First-principles data

C at the Σ5 (001) twist grain boundary in fcc Cu, most stable site, one solute atom per 0.64 nm² / r2SCAN meta-GGA / closest C-Cu separation at the solute atom: 1.98 Å / net Bader charge of the C solute: -1.04 e / Voronoi polyhedral volume of the C solute atom: 7.8 Å^3